Simulation summary

monoclinic Sr<sub>3</sub>Mg<sub>3</sub>Ga<sub>8</sub> [C2/m, No. 12], Al incorporated on the Ga sublattice (5-fold site), 1 of 16 replaced | DFT-HSE06 | density of states within about 0.4 eV of the Fermi level 0.252 states/eV per atom
hexagonal BaGaGe [P-6m2, No. 187] | vdW-DF-C09 | density of states within about 0.4 eV of the Fermi level 0.481 states/eV per atom
VRh6Al [P4/mmm], Cu substituting for Rh (site 2 of 2), 1 in 24 | DFT-HSE06 | density of states within about 0.4 eV of the Fermi level 0.488 states/eV per atom
tetragonal VW<sub>2</sub>MoSi<sub>8</sub> [P4/mmm, No. 123] | DFT-r2SCAN | density of states within about 0.4 eV of the Fermi level 0.216 states/eV per atom
tetragonal ScRh<sub>2</sub>Sn [P4/mmm, No. 123] | DFT-PBEsol | density of states within about 0.4 eV of the Fermi level 0.563 states/eV per atom | shear modulus (Hill average) 62.15 GPa | Young's modulus (Hill average) 166.4 GPa | elastic constant C11 233.9 GPa | elastic constant C12 137.2 GPa | elastic constant C13 144.6 GPa
orthorhombic PtNi<sub>3</sub> [Cmmm, No. 65], neutral H interstitial defect, periodic cell with 32 atoms | DFT-PBEsol | density of states within about 0.4 eV of the Fermi level 1.454 states/eV per atom | spin polarisation near the Fermi level -52.14 % | net spin moment of the cell 18.42 μB | largest spin moment on one atom 0.726 μB
tetragonal Cu<sub>8</sub>Ni<sub>4</sub>In<sub>3</sub>Sn [I4mm, No. 107] | HISS | density of states within about 0.4 eV of the Fermi level 0.293 states/eV per atom
CsCl-type PdIn, Y incorporated on the Pd sublattice, 1 of 16 replaced | WC | density of states within about 0.4 eV of the Fermi level 0.425 states/eV per atom
monoclinic ZrTi<sub>2</sub>TaN<sub>4</sub> [P2/m, No. 10], Sb incorporated on the Ta sublattice, 1 of 4 replaced | DFT-PBEsol | density of states within about 0.4 eV of the Fermi level 0.389 states/eV per atom
monoclinic Nb<sub>3</sub>WSe<sub>8</sub> [Cm, No. 8] | DFT-r2SCAN | density of states within about 0.4 eV of the Fermi level 0.529 states/eV per atom
Ge2Sn3SiC6 [P1] | DFT-r2SCAN | density of states within about 0.4 eV of the Fermi level 0.063 states/eV per atom
Ti5Te4 [I4/m] | DFT-PBEsol | density of states within about 0.4 eV of the Fermi level 0.822 states/eV per atom
YNiIn [P31m], Ti substituting for Y, 1 in 9 | DFT-PBEsol | density of states within about 0.4 eV of the Fermi level 0.696 states/eV per atom
HfTiN2 [R-3m], neutral Hf vacancy, 28-atom cell | r2SCAN+SOC | density of states within about 0.4 eV of the Fermi level 0.286 states/eV per atom
rhombohedral Pd<sub>3</sub>AuP<sub>8</sub> [R-3, No. 148], neutral Pd vacancy, periodic cell with 24 atoms | vdW-DF-C09 | density of states within about 0.4 eV of the Fermi level 0.371 states/eV per atom
tetragonal TiTa<sub>2</sub>Sb [P4<sub>2</sub>/mmc, No. 131] | DFT-PBEsol | density of states within about 0.4 eV of the Fermi level 1.003 states/eV per atom
orthorhombic SnGe<sub>2</sub> [Cmcm, No. 63] | r2SCAN+SOC | density of states within about 0.4 eV of the Fermi level 0.170 states/eV per atom
rhombohedral WSi<sub>4</sub>C<sub>5</sub> [R3m, No. 160], Sn incorporated on the Si sublattice (site 4 of 4), 1 of 16 replaced | GFN1-xTB (tight binding) (remark: doubtful: the cells may differ in a second way, such as a distortion that only some of them made, so their differences needn't come from the stated change) | density of states within about 0.4 eV of the Fermi level 0.198 states/eV per atom
padmaite (PdBiSe) | optB88-vdW | density of states within about 0.4 eV of the Fermi level 0.427 states/eV per atom
Ba3MgY3Se8 [R-3m] | HSE12s | density of states within about 0.4 eV of the Fermi level 0.203 states/eV per atom
tetragonal ScNi<sub>2</sub>Ge<sub>2</sub> [I4/mmm, No. 139], Hf incorporated on the Sc sublattice, 1 of 5 replaced | N12 | density of states within about 0.4 eV of the Fermi level 0.663 states/eV per atom
monoclinic Co<sub>2</sub>NiAgAl<sub>4</sub> [C2/m, No. 12], Zn incorporated on the Co sublattice, 1 of 8 replaced | DFT-PBEsol | density of states within about 0.4 eV of the Fermi level 0.469 states/eV per atom | spin polarisation near the Fermi level -0.78 % | net spin moment of the cell 0.603 μB | largest spin moment on one atom 0.165 μB
monoclinic Ag<sub>3</sub>Ni<sub>3</sub>TeO<sub>8</sub> [C2/m, No. 12] | DFT-r2SCAN | density of states within about 0.4 eV of the Fermi level 0.212 states/eV per atom | largest spin moment on one atom 1.547 μB
TaCr2 [Fd-3m] | DFT (LDA) | density of states within about 0.4 eV of the Fermi level 1.096 states/eV per atom